IrRhCuSi in #216, neutral copper vacancy, 32-atom supercell, referenced to the pure elements
functional: r2SCAN
formation energy: -0.08 eV

SnSi3 in P3m1, neutral Sn vacancy (site 1 of 3), 36-atom cell, Si-rich
functional: r2SCAN
formation energy: 3.22 eV

Rb3MnH5 in I4/mcm, neutral H vacancy (1-fold site), 36-atom cell, from the pure elements
functional: LDA
remark: not the ground state; doubtful: it includes the strain energy of another functional's geometry
formation energy: 1.20 eV

TiSn2PtSe8 in #10, neutral selenium-on-tin antisite defect (site 2 of 2), 24-atom supercell, referenced to the pure elements
functional: r²SCAN+SOC
remark: doubtful: it includes the strain energy of another functional's geometry
formation energy: 1.64 eV

SnGeSb4Te8 in #6, neutral tellurium-on-antimony antisite defect (site 2 of 4), 28-atom supercell, referenced to the pure elements
functional: HSE06+D3(BJ)
remark: doubtful: it includes the strain energy of another functional's geometry
formation energy: 1.02 eV

Y3RuGa3Ge2 in #157, neutral yttrium vacancy, 27-atom supercell, referenced to the pure elements
functional: r2SCAN
formation energy: 3.74 eV

MgCd3Zn2O6 in Cm, neutral H interstitial, 24-atom cell, from the pure elements
functional: SevenNet-0+D3(BJ) (machine-learned potential)
formation energy: 0.04 eV

Ti2NbCN2 in I4mm, neutral Ti vacancy (next to 1 C and 5 N), 54-atom cell, from the pure elements
functional: r2SCAN
formation energy: 3.80 eV

LaNi4Zn2 in #139, neutral lanthanum-on-zinc antisite defect, 28-atom supercell, referenced to the pure elements
functional: MACE-MPA-0 (machine-learned potential)
formation energy: 1.34 eV

Ca2GaBi4 in #139, neutral bismuth vacancy, 28-atom supercell, referenced to the pure elements
functional: r2SCAN
remark: doubtful
formation energy: 0.59 eV

Sc3AsTe2 in #15, neutral tellurium-on-scandium antisite defect (site 2 of 2), 36-atom supercell, referenced to the pure elements
functional: PET-OMAD-S (machine-learned potential)
formation energy: 3.43 eV

Pt3SeTe5 in #157, neutral tellurium-on-platinum antisite defect, 27-atom supercell, referenced to the pure elements
functional: MACE-MPA-0 (machine-learned potential)
formation energy: 1.78 eV

NbW4S8Se2 in #8, neutral sulfur vacancy (site 1 of 8), 30-atom supercell, referenced to the pure elements
functional: optB88-vdW
remark: doubtful: it includes the strain energy of another functional's geometry
formation energy: 3.38 eV

ThZrTiO6 in Cm, neutral Ti-on-Th antisite, 36-atom cell, from the pure elements
functional: OFR2
remark: doubtful: it includes the strain energy of another functional's geometry
formation energy: 4.11 eV

Cs2AuBi in #63, neutral cesium vacancy, 32-atom supercell, referenced to the pure elements
functional: r2SCAN
formation energy: 1.44 eV

TiNbMo2Al12 in #139, neutral aluminum vacancy (next to 8 Al and 4 Mo), 32-atom supercell, referenced to the pure elements
functional: r2SCAN
formation energy: 0.99 eV

Rb2Ba3Cu2Sb2S10 in #12, neutral antimony-on-sulfur antisite defect (next to 1 Cu and 1 S), 38-atom supercell, referenced to the pure elements
functional: PET-OMat-S (machine-learned potential)
formation energy: 1.63 eV

MgGeP2O8 in #12, neutral magnesium-on-germanium antisite defect, 48-atom supercell, referenced to the pure elements
functional: PBEsol
formation energy: 0.62 eV

Au3Ag7Zn in #143, neutral zinc-on-silver antisite defect (next to 9 Ag and 3 Au), 33-atom supercell, referenced to the pure elements
functional: HSE06
remark: doubtful: it includes the strain energy of another functional's geometry
formation energy: -0.31 eV

FrAsTeO6 in #149, neutral oxygen vacancy, 27-atom supercell, referenced to the pure elements
functional: PBEsol
remark: doubtful: the cell isn't fully relaxed
formation energy: 2.06 eV

Cd5Zn2STe6 in #1, neutral cadmium vacancy (site 4 of 5), 28-atom supercell, referenced to the pure elements
functional: AM05
remark: doubtful: it includes the strain energy of another functional's geometry
formation energy: 2.27 eV

LaPtBi in #186, neutral lanthanum vacancy, 54-atom supercell, referenced to the pure elements
functional: HSE06
remark: doubtful: it includes the strain energy of another functional's geometry
formation energy: 3.89 eV

Cd5ZnSe2Te4 in #156, neutral cadmium-on-zinc antisite defect, 48-atom supercell, referenced to the pure elements
functional: r2SCAN
formation energy: -0.07 eV

Sr2Zn3Al4Si in #115, neutral hydrogen in an interstitial position, 30-atom supercell, referenced to the pure elements
functional: AM05
remark: doubtful: it includes the strain energy of another functional's geometry
formation energy: 0.15 eV